ordered Zn₀.₇₅Cd₀.₂₅S in P4̄3m was studied in WC (remark: doubtful: it includes the strain energy of another functional's geometry), where its enthalpy of mixing ΔH_mix from the F4̄3m end members CdS and ZnS equals 14.85 meV atom⁻¹.
BeCdZnSe₃(112̄0) surface in P3m1 (7.9-Å-thick slab) was studied in HSE06@PBE, where its E_vac − E_CBM equals 3.54 eV.
Within DFT (PBEsol), Li₂LuBiS₄ in C2/m is found to have a CBM effective mass of 0.36 m_0.
Within PBE+D4, a neutral Se vacancy (6-fold site) in laitakarite (Bi₄Se₃) in R3̄m (+0.8% biaxial (0001) strain, 28-atom supercell, Bi-rich conditions) (remark: doubtful: it includes the strain energy of another functional's geometry) is found to have a defect formation energy of 1.56 eV.
A two-dimensional crystal of HfSSe in P3m1 (1L) was studied in PW91, where its E_vac − E_CBM equals 5.10 eV.
Within PET-OMAD-S (machine-learned potential), a neutral Ir vacancy in WRuIr₂O₈ in Cmmm (24-atom supercell, referenced to the pure elements) is found to have a defect formation energy of 0.93 eV.
Within PET-OMat-S (machine-learned potential), Zr₃Sn₃N₈ in R3̄m is found to have a ΔE_f of -0.68 eV atom⁻¹.
The (100) surface of HfTiN in Pmn21 (7.8 Å film) was studied in DFT (PBE) (remark: doubtful: it includes the strain energy of another functional's geometry), where its specific surface energy equals 2.43 J m⁻².